- AsH3 adsorbed on Si(100)-(2×1) with one NH2 and one H per dimer, all NH2 on the same side of the row, 0.85 intact molecules per nm²: r2SCAN+rVV10 shortest nonbonded distance from adsorbate As to surface H 2.93 Å, largest change in As-H bond length on adsorption 0.004 Å